DFT results

Task: estimate the rev-vdW-DF2 result for the activated complex for hydrogen diffusion into the silicon-terminated (10-12) face of TaSi2 (adsorbed hydrogen at 9.8 atoms per nm² (10 per cell), only the most loosely bound atom going subsurface, between its most favorable sites on the surface and at most 2.15 Å below it).
Answer: height of H above the clean surface's top atoms -1.22 Å, distance from H to the nearest Si 1.67 Å, distance from H to the nearest Ta 1.83 Å, distance from H to the nearest other H of the layer 3.03 Å and Bader charge of H -0.57 e